{"formula": "lutetium copper selenide (LuCuSe2)", "sg": "Pnma", "xc": "r2SCAN+D4", "electron effective mass for density of states calculations [m_0]": 1.35, "minimum energy separation to the next conduction band for states near the CBM [eV]": 0.02, "minimum directional electron effective mass [m_0]": 0.25, "effective electron mass mn* in the direction of largest mass [m_0]": 2.07, "interband spacing to the next-higher band at the electron band edge [eV]": 0.28, "hole DOS mass [m_0]": 0.76}
{"formula": "PdGa2Cl6", "sg": "Fm-3m", "xc": "r2SCAN+rVV10", "electron effective mass for density of states calculations [m_0]": 1.12, "minimum directional electron effective mass [m_0]": 0.57, "effective electron mass mn* in the direction of largest mass [m_0]": 0.57, "interband spacing to the next-higher band at the electron band edge [eV]": 1.19, "hole DOS mass [m_0]": 10.69, "lowest hole effective mass in any crystal direction [m_0]": 2.11}
{"formula": "W3Se4S2", "sg": "P-6m2", "xc": "r2SCAN meta-GGA", "electron effective mass for density of states calculations [m_0]": 0.94, "minimum directional electron effective mass [m_0]": 0.30, "interband spacing to the next-higher band at the electron band edge [eV]": 1.04, "hole DOS mass [m_0]": 1.34, "lowest hole effective mass in any crystal direction [m_0]": 0.64, "energy separation to the next band at the valence band maximum [eV]": 0.34}
{"formula": "InGaBr2", "sg": "Pmma", "xc": "r2SCAN meta-GGA", "electron effective mass for density of states calculations [m_0]": 0.43, "minimum directional electron effective mass [m_0]": 0.18, "effective electron mass mn* in the direction of largest mass [m_0]": 0.42, "interband spacing to the next-higher band at the electron band edge [eV]": 0.98, "hole DOS mass [m_0]": 0.62, "lowest hole effective mass in any crystal direction [m_0]": 0.18}
{"formula": "thallium titanium oxide (Tl2Ti4O9)", "sg": "C2/m", "xc": "r2SCAN meta-GGA", "electron effective mass for density of states calculations [m_0]": 5.32, "minimum directional electron effective mass [m_0]": 0.98, "interband spacing to the next-higher band at the electron band edge [eV]": 0.12, "hole DOS mass [m_0]": 5.67, "lowest hole effective mass in any crystal direction [m_0]": 1.56, "effective hole mass mh* along the direction of largest mass [m_0]": 35.86}
{"formula": "Tl2MnVI6", "sg": "Fm-3m", "xc": "r2SCAN+rVV10", "electron effective mass for density of states calculations [m_0]": 0.76, "minimum directional electron effective mass [m_0]": 0.59, "effective electron mass mn* in the direction of largest mass [m_0]": 0.59, "interband spacing to the next-higher band at the electron band edge [eV]": 0.96, "hole DOS mass [m_0]": 7.93, "lowest hole effective mass in any crystal direction [m_0]": 3.29}
{"formula": "Rb3Sb2Br9", "sg": "P-3m1", "xc": "r2SCAN+rVV10", "electron effective mass for density of states calculations [m_0]": 0.86, "minimum directional electron effective mass [m_0]": 0.40, "effective electron mass mn* in the direction of largest mass [m_0]": 0.41, "interband spacing to the next-higher band at the electron band edge [eV]": 0.71, "hole DOS mass [m_0]": 2.00, "lowest hole effective mass in any crystal direction [m_0]": 0.39}
{"formula": "Ar2Hg", "sg": "P-3m1", "xc": "r2SCAN+D4", "electron effective mass for density of states calculations [m_0]": 1.94, "minimum energy separation to the next conduction band for states near the CBM [eV]": 3.30, "minimum directional electron effective mass [m_0]": 0.17, "interband spacing to the next-higher band at the electron band edge [eV]": 3.53, "hole DOS mass [m_0]": 2.46, "minimum vertical separation between the two highest valence bands near the VBM [eV]": 3.00}
{"formula": "thallium molybdenum oxide (Tl2MoO4)", "sg": "Fddd", "xc": "r2SCAN meta-GGA", "electron effective mass for density of states calculations [m_0]": 1.06, "minimum directional electron effective mass [m_0]": 0.33, "effective electron mass mn* in the direction of largest mass [m_0]": 1.68, "interband spacing to the next-higher band at the electron band edge [eV]": 0.22, "hole DOS mass [m_0]": 2.55, "lowest hole effective mass in any crystal direction [m_0]": 0.50}
{"formula": "cubic CsSnCl3", "xc": "r2SCAN+rVV10", "electron effective mass for density of states calculations [m_0]": 0.89, "minimum directional electron effective mass [m_0]": 0.33, "effective electron mass mn* in the direction of largest mass [m_0]": 0.33, "interband spacing to the next-higher band at the electron band edge [eV]": 0.00, "hole DOS mass [m_0]": 0.09, "lowest hole effective mass in any crystal direction [m_0]": 0.09}
{"formula": "Tl2HgSnS4", "sg": "I-42m", "xc": "r2SCAN+rVV10", "electron effective mass for density of states calculations [m_0]": 0.59, "minimum directional electron effective mass [m_0]": 0.45, "effective electron mass mn* in the direction of largest mass [m_0]": 0.67, "interband spacing to the next-higher band at the electron band edge [eV]": 1.31, "hole DOS mass [m_0]": 0.71, "lowest hole effective mass in any crystal direction [m_0]": 0.48}
{"formula": "lead oxide (PbO)", "sg": "I4/mmm", "xc": "r2SCAN meta-GGA", "electron effective mass for density of states calculations [m_0]": 0.638, "minimum directional electron effective mass [m_0]": 0.394, "effective electron mass mn* in the direction of largest mass [m_0]": 2.178, "interband spacing to the next-higher band at the electron band edge [eV]": 1.20, "hole DOS mass [m_0]": 3.35, "lowest hole effective mass in any crystal direction [m_0]": 0.767}
{"formula": "calcium yttrium aluminum oxide (CaYAlO4)", "sg": "I4mm", "xc": "r2SCAN meta-GGA", "electron effective mass for density of states calculations [m_0]": 0.60, "minimum directional electron effective mass [m_0]": 0.55, "effective electron mass mn* in the direction of largest mass [m_0]": 0.75, "interband spacing to the next-higher band at the electron band edge [eV]": 1.60, "hole DOS mass [m_0]": 3.21, "lowest hole effective mass in any crystal direction [m_0]": 0.81}
{"formula": "aluminum tantalum oxide (AlTaO4)", "sg": "P2/c", "xc": "r2SCAN meta-GGA", "electron effective mass for density of states calculations [m_0]": 2.14, "minimum directional electron effective mass [m_0]": 0.85, "effective electron mass mn* in the direction of largest mass [m_0]": 2.21, "interband spacing to the next-higher band at the electron band edge [eV]": 0.20, "hole DOS mass [m_0]": 4.20, "lowest hole effective mass in any crystal direction [m_0]": 1.39}
{"formula": "MgCdO2", "sg": "Fd-3m", "xc": "r2SCAN meta-GGA", "electron effective mass for density of states calculations [m_0]": 0.254, "minimum directional electron effective mass [m_0]": 0.26, "effective electron mass mn* in the direction of largest mass [m_0]": 0.26, "interband spacing to the next-higher band at the electron band edge [eV]": 3.48, "hole DOS mass [m_0]": 6.567, "lowest hole effective mass in any crystal direction [m_0]": 2.183}
{"formula": "SrPoO3", "sg": "Pnma", "xc": "r2SCAN meta-GGA", "electron effective mass for density of states calculations [m_0]": 0.42, "minimum directional electron effective mass [m_0]": 0.17, "effective electron mass mn* in the direction of largest mass [m_0]": 1.83, "interband spacing to the next-higher band at the electron band edge [eV]": 0.18, "hole DOS mass [m_0]": 0.14, "lowest hole effective mass in any crystal direction [m_0]": 0.12}
{"formula": "LiCrS2", "sg": "P-3m1", "xc": "r2SCAN+rVV10", "electron effective mass for density of states calculations [m_0]": 3.20, "minimum directional electron effective mass [m_0]": 1.03, "effective electron mass mn* in the direction of largest mass [m_0]": 3.83, "interband spacing to the next-higher band at the electron band edge [eV]": 0.09, "hole DOS mass [m_0]": 3.88, "lowest hole effective mass in any crystal direction [m_0]": 1.06}
{"formula": "MgZn2TeO6", "sg": "R3", "xc": "r2SCAN meta-GGA", "electron effective mass for density of states calculations [m_0]": 0.32, "minimum directional electron effective mass [m_0]": 0.32, "effective electron mass mn* in the direction of largest mass [m_0]": 0.33, "interband spacing to the next-higher band at the electron band edge [eV]": 3.86, "hole DOS mass [m_0]": 6.94, "lowest hole effective mass in any crystal direction [m_0]": 3.51}
{"formula": "NaSr2SbO", "sg": "Pmma", "xc": "r2SCAN meta-GGA", "electron effective mass for density of states calculations [m_0]": 0.39, "minimum directional electron effective mass [m_0]": 0.22, "effective electron mass mn* in the direction of largest mass [m_0]": 1.13, "interband spacing to the next-higher band at the electron band edge [eV]": 0.45, "hole DOS mass [m_0]": 1.38, "lowest hole effective mass in any crystal direction [m_0]": 0.23}
{"formula": "In4SnTeI4", "sg": "I4", "xc": "r2SCAN+rVV10", "electron effective mass for density of states calculations [m_0]": 0.93, "minimum directional electron effective mass [m_0]": 0.29, "effective electron mass mn* in the direction of largest mass [m_0]": 0.64, "interband spacing to the next-higher band at the electron band edge [eV]": 0.35, "hole DOS mass [m_0]": 0.75, "lowest hole effective mass in any crystal direction [m_0]": 0.28}
{"formula": "sodium bismuth sulfide (NaBiS2)", "sg": "Fd-3m", "xc": "r2SCAN meta-GGA", "electron effective mass for density of states calculations [m_0]": 1.73, "minimum directional electron effective mass [m_0]": 0.36, "effective electron mass mn* in the direction of largest mass [m_0]": 0.36, "interband spacing to the next-higher band at the electron band edge [eV]": 0.86, "hole DOS mass [m_0]": 11.67, "lowest hole effective mass in any crystal direction [m_0]": 1.80}
{"formula": "NaFeO2", "sg": "Fd-3m", "xc": "r2SCAN+U", "electron effective mass for density of states calculations [m_0]": 3.30, "minimum energy separation to the next conduction band for states near the CBM [eV]": 0.11, "minimum directional electron effective mass [m_0]": 2.44, "effective electron mass mn* in the direction of largest mass [m_0]": 2.44, "interband spacing to the next-higher band at the electron band edge [eV]": 0.17, "hole DOS mass [m_0]": 8.59}
{"formula": "strontium palladium chloride (SrPdCl6)", "sg": "F-43m", "xc": "r2SCAN+rVV10", "electron effective mass for density of states calculations [m_0]": 1.07, "minimum directional electron effective mass [m_0]": 0.54, "effective electron mass mn* in the direction of largest mass [m_0]": 0.54, "interband spacing to the next-higher band at the electron band edge [eV]": 1.29, "hole DOS mass [m_0]": 6.56, "lowest hole effective mass in any crystal direction [m_0]": 1.74}
{"formula": "BaAg2GeS4", "sg": "I-42m", "xc": "r2SCAN meta-GGA", "electron effective mass for density of states calculations [m_0]": 0.24, "minimum directional electron effective mass [m_0]": 0.21, "effective electron mass mn* in the direction of largest mass [m_0]": 0.34, "interband spacing to the next-higher band at the electron band edge [eV]": 2.08, "hole DOS mass [m_0]": 0.59, "lowest hole effective mass in any crystal direction [m_0]": 0.50}
{"formula": "cubic perovskite KMnCl3", "xc": "r2SCAN+U+rVV10", "electron effective mass for density of states calculations [m_0]": 1.89, "minimum energy separation to the next conduction band for states near the CBM [eV]": 0.15, "minimum directional electron effective mass [m_0]": 0.94, "effective electron mass mn* in the direction of largest mass [m_0]": 0.94, "interband spacing to the next-higher band at the electron band edge [eV]": 0.25, "hole DOS mass [m_0]": 12.75}
{"formula": "InSbO4", "sg": "Cmmm", "xc": "r2SCAN meta-GGA", "electron effective mass for density of states calculations [m_0]": 0.23, "minimum directional electron effective mass [m_0]": 0.20, "effective electron mass mn* in the direction of largest mass [m_0]": 0.28, "interband spacing to the next-higher band at the electron band edge [eV]": 4.01, "hole DOS mass [m_0]": 1.67, "lowest hole effective mass in any crystal direction [m_0]": 1.24}
{"formula": "stannite Cu2MnSnS4", "sg": "I-42m", "xc": "r2SCAN+rVV10", "electron effective mass for density of states calculations [m_0]": 0.22, "minimum directional electron effective mass [m_0]": 0.25, "effective electron mass mn* in the direction of largest mass [m_0]": 0.26, "interband spacing to the next-higher band at the electron band edge [eV]": 1.34, "hole DOS mass [m_0]": 1.97, "lowest hole effective mass in any crystal direction [m_0]": 1.09}
{"formula": "Mg2InSbO6", "sg": "R3", "xc": "r2SCAN meta-GGA", "electron effective mass for density of states calculations [m_0]": 0.33, "minimum directional electron effective mass [m_0]": 0.33, "effective electron mass mn* in the direction of largest mass [m_0]": 0.34, "interband spacing to the next-higher band at the electron band edge [eV]": 3.97, "hole DOS mass [m_0]": 13.32, "lowest hole effective mass in any crystal direction [m_0]": 3.01}
{"formula": "magnesium manganese antimonide (MgMn2Sb2)", "sg": "P-3m1", "xc": "r2SCAN meta-GGA", "electron effective mass for density of states calculations [m_0]": 1.25, "minimum directional electron effective mass [m_0]": 0.57, "effective electron mass mn* in the direction of largest mass [m_0]": 0.68, "interband spacing to the next-higher band at the electron band edge [eV]": 0.61, "hole DOS mass [m_0]": 2.58, "lowest hole effective mass in any crystal direction [m_0]": 0.39}
{"formula": "MgCN2", "sg": "R-3m", "xc": "r2SCAN meta-GGA", "electron effective mass for density of states calculations [m_0]": 2.24, "minimum directional electron effective mass [m_0]": 0.77, "effective electron mass mn* in the direction of largest mass [m_0]": 1.08, "interband spacing to the next-higher band at the electron band edge [eV]": 3.37, "hole DOS mass [m_0]": 3.24, "lowest hole effective mass in any crystal direction [m_0]": 1.42}
{"formula": "rubidium tin oxide (Rb2Sn2O3)", "sg": "R-3m", "xc": "r2SCAN+rVV10", "electron effective mass for density of states calculations [m_0]": 0.77, "minimum directional electron effective mass [m_0]": 0.40, "effective electron mass mn* in the direction of largest mass [m_0]": 0.60, "interband spacing to the next-higher band at the electron band edge [eV]": 0.00, "hole DOS mass [m_0]": 0.24, "lowest hole effective mass in any crystal direction [m_0]": 0.22}
{"formula": "calcium gallium arsenide (CaGa2As2)", "sg": "P6_3/mmc", "xc": "r2SCAN+rVV10", "electron effective mass for density of states calculations [m_0]": 0.525, "minimum directional electron effective mass [m_0]": 0.221, "effective electron mass mn* in the direction of largest mass [m_0]": 0.268, "interband spacing to the next-higher band at the electron band edge [eV]": 0.19, "hole DOS mass [m_0]": 0.181, "lowest hole effective mass in any crystal direction [m_0]": 0.058}